When Ir substituting for P (site 1 of 5) in BeP2 (space group C2/c) (1 in 16) is calculated with HSE06, the calculated widest gap near the Fermi level is 1.365 eV and the calculated gap between filled and empty levels is 1.365 eV.
We ran PBEsol on Ga₇P₂As₅ (space group I4̄m2, tetragonal) and found that its calculated widest gap near the Fermi level is 0.754 eV and its calculated gap between filled and empty levels is 0.754 eV.